Simulation summary

Within r2SCAN with HSE06 band edges, the Lu self-interstitial (Lu(i)) in RbLuO2 (space group R-3m) (at the defect's most favorable μ limit) (remark: further charges may be stable) is found to have a defect formation energy with EF halfway between the VBM and CBM of 5.27 eV. The 197Au Mössbauer spectrum of Ca3Au2Si4 (space group C2/m) was studied in DFT-r2SCAN, where its ΔEQ(Au) equals 4.04 mm/s, its EFG tensor eigenvalue Vzz for Au equals 37.6 ×10²¹ V/m² and its η of the EFG at Au equals 0.30. Within DFT-r2SCAN, MnPtZn (space group Imm2) is found to have an EFG tensor eigenvalue Vzz for Pt of 11.2 ×10²¹ V/m² and a η of the EFG at Pt of 0.13. Within r2SCAN+U, Ca3Mo2Si3O12 (space group Ia-3d) (absolute temperature 600 K) is found to have a third- to second-order force ratio F3/F2 in percent at classical thermal displacements of 20, a Γ_4ph as a percentage of Γ_total for heat-carrying phonons of 7 and a percentage contribution of tunneling to thermal conductivity of 32. Within DFT-r2SCAN, Rb3Na2HgF9 (space group P-3m1) is found to have an EFG tensor eigenvalue Vzz for Hg of -0.67 ×10²¹ V/m² and a η of the EFG at Hg of 0.00. TlPdTc2O8 (space group P-1) was studied in DFT-r2SCAN, where its effective electron mass along a direction 2° from [010] equals 0.61 m_0, its electron effective mass along a direction 12° from the reciprocal axis c* equals 11 m_0 and its electron effective mass at 20° from the a axis equals 25 m_0. Within r2SCAN+rVV10, LaY2Sb2 (space group P4/mbm) is found to have a PDOS(EF) of lanthanum 5d orbitals per eV per atom of La of 0.65, a PDOS(EF) of lanthanum 4f orbitals per eV per atom of La of 0.049, a PDOS(EF) of yttrium 4d orbitals per eV per atom of Y of 0.49, a PDOS(EF) of antimony 5s orbitals per eV per atom of Sb of 0.003 and a PDOS(EF) of antimony 5p orbitals per eV per atom of Sb of 0.050. Ti2CrB6 (space group P6/mmm) was studied in r2SCAN + spin-orbit coupling, where its m_orb(Cr) for M ∥ c equals -0.007 Bohr magnetons and its m_orb(Cr) for M ∥ a equals -0.016 Bohr magnetons. Ba2AgP3 (space group Fmmm) was studied in r2SCAN+rVV10, where its ΔE_hull equals 148 meV/atom, its cohesion energy equals 3.85 eV atom⁻¹, its electronic density of states at the Fermi level N(EF) equals 0.31 per eV per atom, its band-structure Sommerfeld coefficient γ_band equals 4.38 mJ/(mol K²) and its calculated density equals 5.01 g/cm^3. Within DFT-r2SCAN, Sc8RhPt2 (space group C2/m) is found to have an EFG tensor eigenvalue Vzz for Pt of -19.3 ×10²¹ V/m² and a η of the EFG at Pt of 0.30. Rb2AgAsS4 (space group P-1) was studied in r2SCAN + spin-orbit coupling, where its electrical conductivity per relaxation time σ/τ of the undoped material in its most conductive direction at 900 K equals 0.00014 ×10¹⁸ per Ω m s, its undoped electrical conductivity over relaxation time along the second principal axis at 900 K equals 3.9e-05 ×10¹⁸ per Ω m s and its relaxation-time-normalized conductivity at 900 K (undoped, third-highest principal value) equals 1.8e-05 ×10¹⁸ per Ω m s. Within DFT-r2SCAN, Cu2MnSnSe2S2 (space group C2) is found to have an rms vibrational amplitude of copper along a single axis at T = 0 K of 0.055 Å, an rms vibrational amplitude of manganese along a single axis at T = 0 K of 0.051 Å, an rms vibrational amplitude of tin along a single axis at T = 0 K of 0.039 Å, an rms vibrational amplitude of selenium along a single axis at T = 0 K of 0.044 Å and an rms vibrational amplitude of sulfur along a single axis at T = 0 K of 0.052 Å. Within DFT-r2SCAN, Ca6PdAg (space group I4/mmm) is found to have a plasma frequency of 2.92 eV, a r.m.s. Fermi speed of 3.76 ×10⁵ m/s, a bulk resistivity × electron mean free path of 26.3 ×10⁻¹⁶ Ω m², a smallest principal plasma frequency of 1.99 eV, a highest plasma frequency ωp in any direction of 3.28 eV and a ρλ product along the best axis of 22.4 ×10⁻¹⁶ Ω m². Within r2SCAN with HSE06 band edges, a Mn-on-W substitution (Mn(W)) in Ba2SrWO6 (space group C2/m) (at the defect's most favorable μ limit) is found to have a charge-state +1 formation energy (EF at the VB maximum) of 1.29 eV, a charge-state 0 formation energy (EF at the VB maximum) of 2.36 eV, a charge-state -1 formation energy (EF at the VB maximum) of 3.58 eV and a charge-state -2 formation energy (EF at the VB maximum) of 5.12 eV. Ni2Rh3Ir2 (space group P-1) was studied in DFT-r2SCAN, where its size of the Ir NMR quadrupolar coupling CQ equals 60.8 MHz and its highest ν_NQR(Ir) equals 30.6 MHz. Within DFT-r2SCAN, Y4Au2In5 (space group P2/m) is found to have an EFG tensor eigenvalue Vzz for Au of 23.3 ×10²¹ V/m², a η of the EFG at Au of 0.63, a size of the Au NMR quadrupolar coupling CQ of 308 MHz and a highest ν_NQR(Au) of 164 MHz. Within r2SCAN + spin-orbit coupling, holes in HfSiTe (space group P4/nmm) (remark: The undoped crystal's own electrons and holes change the coefficient by 10 μV/K or more up to 10²¹ per cm³ at 300 K, up to 10²¹ at 600 K and up to 10²¹ at 900 K, and the second set's often at heavier doping and lower temperature too. Those values, of which some even have their sign reversed, hang on the overlap, and on giving electrons and holes the same relaxation time. r2SCAN can close a real gap. HSE06 gives these bands no gap) is found to have a 300 K Seebeck coefficient when doped to 1e+20 carriers per cubic centimeter of -2 μV/K and a 300 K Seebeck coefficient when doped to 1e+21 carriers per cubic centimeter of -7 μV/K. Within r2SCAN with HSE06 band edges, a F-on-O substitution (F(O)) in BaNb2O6 (space group Pbam) (4g site at (0.09, 0.35, 0), under growth conditions most favorable to the defect) (remark: further charges may be stable) is found to have a charge-state +1 formation energy (EF at the VB maximum) of -3.30 eV. Within DFT-r2SCAN, Pd14PtIn (space group Amm2) is found to have an EFG tensor eigenvalue Vzz for Pt of 1.74 ×10²¹ V/m² and a η of the EFG at Pt of 0.83. 1L-Bi2Se3/1L-WS2 was studied in r2SCAN+rVV10, where its potential step due to the interface dipole equals 0.033 eV. amorphous AlScO3 on GaN was studied in DFT-r2SCAN (remark: a learned potential made the glass), where its volumetric mass density of the gate dielectric equals 3.316 g/cm^3 and its high-frequency dielectric constant of the insulator equals 3.418. Within r2SCAN with HSE06 band edges, the F self-interstitial (F(i)) in Li2HfF6 (space group P-31m) (at the defect's most favorable μ limit) is found to have a charge-state +2 formation energy (EF at the VB maximum) of 0.69 eV and a charge-state +1 formation energy (EF at the VB maximum) of 0.81 eV. A Ni-on-Li substitution (Ni(Li)) in K2LiGaF6 (space group Fm-3m) (at the defect's most favorable μ limit) was studied in r2SCAN with HSE06 band edges (remark: further charges may be stable), where its defect formation energy with EF halfway between the VBM and CBM equals -0.35 eV. LaFeSi (space group P4/nmm) was studied in DFT-r2SCAN, where its critical temperature for antiferromagnetic order equals 393 K, its mean-field ordering temperature equals 542 K, its paramagnetic Curie–Weiss temperature equals -176 K, its max. magnon speed equals 100 km s⁻¹ and its smallest spin wave velocity equals 35 km s⁻¹.